First-principles data

h-BN, -1.5% biaxial strain in the (0001) plane / MS2 (remark: doubtful) / m_h* (harmonic average over directions) 0.978 m_e
Cd5BeS3Te3 (space group Cm), -3.6% biaxial strain in the (001) plane / DFT (r2SCAN) / m_h* (harmonic average over directions) 0.353 m_e / avg. in-plane stress (+ = tension) -2.673 GPa